Compound; Symmetry; Case; Functional; Remark; Magnetic moment [μB per atom]
CoRhAg14; Cmmm; -; hybrid DFT (HSE06); -; 0.1
Eu₂H₃Cl; P3̄m1; ε_biax = +0.8% in the (0001) plane; DFT (r2SCAN); -; 2.3
CsMnBr3; P63/mmc; +1% biaxial strain in the (0001) plane; PBEsol+U; not the ground state; 1.0
Mn₇Ru; I4/mmm; -; MS-B86bl; -; 0.2